Substitutional Al on the Si site (Al$_{\mathrm{Si}}$) in Cu$_2$CdSiTe$_2$S$_2$ (Fmm2) (under the most favorable growth conditions for the defect) was studied in r2SCAN with HSE06 band edges, where its formation energy with Fermi level at valence band top (charge 0) equals 0.96 eV and its formation energy with Fermi level at valence band top (charge -1) equals 1.01 eV.
Within r2SCAN with HSE06 band edges, a Sr-on-Cu antisite (Sr$_{\mathrm{Cu}}$) in SrCuScS$_3$ (Cmcm) (under the most favorable growth conditions for the defect) is found to have a formation energy with Fermi level at valence band top (charge +1) of 3.36 eV and a formation energy with Fermi level at valence band top (charge 0) of 5.21 eV.
Within r2SCAN with HSE06 band edges, O on N's site in Ca6GaN5 (P63/mcm) (site 4d at 1/3 2/3 0, in the growth that favours it most) is found to have a formation energy with Fermi level at valence band top (charge +1) of -1.35 eV and a formation energy with Fermi level at valence band top (charge 0) of 0.25 eV.
Substitutional Al on the Si site (Al$_{\mathrm{Si}}$) in ordered Ge$_{0.5}$Si$_{0.5}$O$_2$ (P3$_1$21) (under the most favorable growth conditions for the defect) was studied in r2SCAN with HSE06 band edges (remark: further charges may be stable), where its formation energy with Fermi level at valence band top (charge 0) equals 1.86 eV and its formation energy with Fermi level at valence band top (charge -1) equals 4.25 eV.